Calculated properties

| Crystal | Space group | System | Method | Computed E_g after H filling [eV] |
|---|---|---|---|---|
| CaScBi intermetallic | I4/mmm | element: H | r2SCAN | 0.00 |